Calculated properties

At the HISS level, hexagonal Sc<sub>4</sub>C<sub>2</sub>SbP in P-6m2 shows a density of states within about 0.2 eV of the Fermi energy of 0.155 states/eV per atom. According to optB88-vdW, Hf2Sn in Fmmm has a density of states within about 0.4 eV of the Fermi energy of 0.643 states/eV per atom. According to LDA, orthorhombic WMoIrCo in Pmmm (+2.4% (001) biaxial strain) has a density of states within about 0.2 eV of the Fermi energy of 0.550 states/eV per atom, a Fermi velocity averaged over the Fermi surface of 5.719 10⁵ m/s, an energy difference ΔE with respect to the unstrained lattice of 25.95 meV per atom and an average in-plane normal stress (+ tensile, − compressive) of 12.71 GPa. At the TM level, hexagonal ZnRuAs in P-62m shows a density of states within about 0.2 eV of the Fermi energy of 0.395 states/eV per atom.